DFT results

Q: What does r2SCAN give for InB (space group No. 12)?
A: The volume is 17.5 Å³ per atom.

Q: What does r2SCAN give for Li11Ni13O32 (space group R32)?
A: The volume is 9.0 Å³ per atom.